Simulation summary

Compound & Symmetry & Case & Functional & Remark & Result \\
\hline
Cd1 Sn1 Te4 Zn2 & I-4, tetragonal & - & DFT (r2SCAN) & - & a-axis length 6.607 angstrom; lattice constant c 12.47 angstrom \\
Cu1 O5 Ti2 & C2/c, monoclinic & neutral oxygen vacancy (2-fold site), supercell size: 32 atoms, reference: pure elements & hybrid DFT (HSE06) & doubtful: it includes the strain energy of another functional's geometry & formation energy E$_{f}$ 4.75 eV \\
TiMo2S5Se & Cm & - & HISS & - & calculated lowest direct bandgap 0.671 eV \\
Ba1 F6 V2 & P-31m, trigonal & - & hybrid DFT (HSE06) & not the ground state & volume 16.4 Å3/atom \\